Computed values

formula & space group & case & theory & remark & result \\
\hline
MgO & Fm-3m & Mg-site Zr, charge +1, spin 1/2, about D4h symmetry, nucleus: Zr with 6 O at 2.10 to 2.18 Å, part of the defect and with the most spin & r2SCAN on HSE06 geometries & hardly checked against measurements for such a metal; the orbital term is left out, and may be large; the isotropic part lacks core polarization; in a test radical the isotropic part was over 25% off the all-electron value & ⁹¹Zr anisotropic hyperfine coupling constant b (A∥ = a + 2b) 23.0 MHz \\
anatase (TiO2) & - & Ti-site Y, charge 0, spin 1/2, about C2v symmetry, nucleus: Ti with 6 O at 1.82 to 2.14 Å, 2.14 Å from the atom with the most spin, mean of 2 alike & r2SCAN on HSE06 geometries & a lower, rearranged state exists & nuclear quadrupole coupling constant CQ of ⁴⁷Ti 29.7 MHz; ∫(ρ↑ − ρ↓) dV over the atom's Voronoi cell -0.021 electrons \\